Computed values

AgCuAs2S2 (space group Pmn21), -1% uniaxial strain along [100]
functional: GGA-PBEsol
density of states within about 0.4 eV of the Fermi energy: 0.089 states/eV per atom
strain energy E$_{s}$: 0.376 meV/atom
longitudinal stress in uniaxial tension (+) or compression (−): -0.559 GPa

B-phase VO$_{2}$, uniaxial [100] strain of -3%
functional: DFT-LDA
density of states within about 0.4 eV of the Fermi energy: 0.513 states/eV per atom
spin polarisation of the electronic states near the Fermi level: 51.19 %
maximum site-projected spin moment: 0.770 μB

monoclinic WMoTe$_{4}$ (space group P2$_{1}$/m, monoclinic), strained +1.5% in shear between [100] and [010]
functional: PBE+D3(BJ)
density of states within about 0.4 eV of the Fermi energy: 0.334 states/eV per atom
strain energy E$_{s}$: 0.910 meV/atom
shear stress τ: 0.802 GPa

monoclinic Pd$_{2}$PtCo$_{3}$O$_{6}$ (space group C2/m, monoclinic), under 10 GPa pressure
functional: DFT-LDA
density of states within about 0.4 eV of the Fermi energy: 0.284 states/eV per atom

tetragonal PdSe (space group P4$_{2}$/m, tetragonal), uniaxial [100] strain of +2%
functional: GGA-PBE
density of states within about 0.4 eV of the Fermi energy: 0.218 states/eV per atom

RbAu4In2 (space group I4/mcm), -0.8% uniaxial strain along [001]
functional: GGA-PBEsol
density of states within about 0.4 eV of the Fermi energy: 0.358 states/eV per atom
strain energy E$_{s}$: 0.678 meV/atom
longitudinal stress in uniaxial tension (+) or compression (−): -1.169 GPa

trigonal Ag$_{6}$TeSe$_{5}$ (space group P3m1, trigonal), uniaxial [0001] strain of +1.5%
functional: r2SCAN meta-GGA
density of states within about 0.4 eV of the Fermi energy: 0.332 states/eV per atom

tetragonal Sn (space group P4/nmm, tetragonal), uniaxial [001] strain of -2%
functional: WC
density of states within about 0.4 eV of the Fermi energy: 0.571 states/eV per atom

HfZrTi2Ge4Si4 (space group C222)
functional: optB88-vdW
density of states within about 0.4 eV of the Fermi energy: 0.366 states/eV per atom

orthorhombic TiNbSi$_{4}$ (space group Pmma, orthorhombic)
functional: DFT-LDA
density of states within about 0.4 eV of the Fermi energy: 0.369 states/eV per atom

tetragonal KFeF$_{3}$ (space group P4/mmm, tetragonal)
functional: DFT-LDA
density of states within about 0.4 eV of the Fermi energy: 0.668 states/eV per atom
maximum site-projected spin moment: 3.758 μB
expt.: KFeF3 (perovskite, Pm-3m): ordered moment = 4.4 μB (for Fe, neutron diffraction)

orthorhombic Ti$_{2}$TaRu$_{3}$ (space group Cmmm, orthorhombic), strained +1.5% in shear between [001] and [100]
functional: GGA-PBEsol
remark: doubtful
density of states within about 0.4 eV of the Fermi energy: 0.578 states/eV per atom

tetragonal manganese palladium nitride (Mn3PdN) (space group P-4m2), on the lattice of Mn3AgN
functional: GGA-PBE
density of states within about 0.4 eV of the Fermi energy: 0.673 states/eV per atom
maximum site-projected spin moment: 3.215 μB

trigonal TiReS$_{3}$Se (space group P3m1, trigonal)
functional: PBE+D3(BJ)
remark: doubtful
density of states within about 0.4 eV of the Fermi energy: 0.545 states/eV per atom
spin polarisation of the electronic states near the Fermi level: 14.26 %

trigonal Sn$_{4}$Si$_{4}$C$_{5}$Ge$_{3}$ (space group P3m1, trigonal), (0001) in-plane biaxial strain of +2.4%, no out-of-plane cell relaxation
functional: rev-vdW-DF2
density of states within about 0.4 eV of the Fermi energy: 0.165 states/eV per atom
avg. in-plane stress (+ = tension): 4.878 GPa

Ta5Cr3Al2C6 (space group P3m1), +3% biaxial strain in the (0001) plane, other dimensions held
functional: GGA-PBE
remark: doubtful
density of states within about 0.4 eV of the Fermi energy: 0.467 states/eV per atom
spin polarisation of the electronic states near the Fermi level: 34.27 %
maximum site-projected spin moment: 1.977 μB
strain energy E$_{s}$: 30.63 meV/atom

orthorhombic Sn$_{3}$SiSe$_{8}$ (space group Pmmm, orthorhombic)
functional: r2SCAN meta-GGA
density of states within about 0.4 eV of the Fermi energy: 0.285 states/eV per atom

monoclinic HfWTi$_{2}$O$_{8}$ (space group Pm, monoclinic), uniaxial [100] strain of -4.5%
functional: r²SCAN+rVV10
density of states within about 0.4 eV of the Fermi energy: 0.481 states/eV per atom

rhombohedral Ga$_{7}$CCl$_{12}$ (space group R-3, rhombohedral), under 4 GPa pressure
functional: DFT-LDA
density of states within about 0.4 eV of the Fermi energy: 0.161 states/eV per atom

TiTaAl2 (space group P3m1)
functional: TPSS
remark: doubtful: the average over energy may be far from the value at the Fermi level itself, and can even change the other way
density of states within about 0.4 eV of the Fermi energy: 0.828 states/eV per atom

SrLa (space group Cmmm)
functional: PBEsol+U
density of states within about 0.4 eV of the Fermi energy: 1.634 states/eV per atom

Ta3NbCo8 (space group R3m), spins alternating (11-20) planes
functional: GGA-PBE
density of states within about 0.4 eV of the Fermi energy: 1.432 states/eV per atom
maximum site-projected spin moment: 0.010 μB

Li2SrTa2S7 (space group I4/mmm)
functional: GGA-PBE
remark: doubtful: the average over energy may be far from the value at the Fermi level itself, and can even change the other way
density of states within about 0.4 eV of the Fermi energy: 0.153 states/eV per atom

cubic AuO$_{2}$ (space group Fd-3m, cubic)
functional: r2SCAN meta-GGA
remark: doubtful
density of states within about 0.4 eV of the Fermi energy: 0.877 states/eV per atom

hexagonal CaMnN$_{2}$ (space group P6$_{3}$/mmc, hexagonal), NM calculation
functional: DFT-LDA
density of states within about 0.4 eV of the Fermi energy: 0.978 states/eV per atom

Zr4S2SeTe5 (space group Pm), on the lattice of Mo4S2SeTe5
functional: r²SCAN+rVV10
remark: doubtful
density of states within about 0.4 eV of the Fermi energy: 0.782 states/eV per atom

hexagonal HfMoN$_{2}$ (space group P-6, hexagonal)
functional: PW91
density of states within about 0.4 eV of the Fermi energy: 0.210 states/eV per atom

ZrB12 (space group Fm-3m)
functional: RPBE
density of states within about 0.4 eV of the Fermi energy: 0.101 states/eV per atom

Te (space group C2/m)
functional: WC
remark: doubtful: the k-mesh, or the interpolation on it, may be too coarse
density of states within about 0.4 eV of the Fermi energy: 0.451 states/eV per atom

monoclinic Co$_{4}$Ge$_{7}$Si (space group C2, monoclinic), uniaxial [100] strain of -1.5%
functional: DFT-LDA
density of states within about 0.4 eV of the Fermi energy: 0.432 states/eV per atom

cubic LiAlNi$_{4}$Se$_{8}$ (space group F-43m, cubic)
functional: WC
density of states within about 0.4 eV of the Fermi energy: 0.616 states/eV per atom

Pd4GeSi (space group Pmmn), at 2 GPa
functional: GGA-PBE
density of states within about 0.4 eV of the Fermi energy: 0.464 states/eV per atom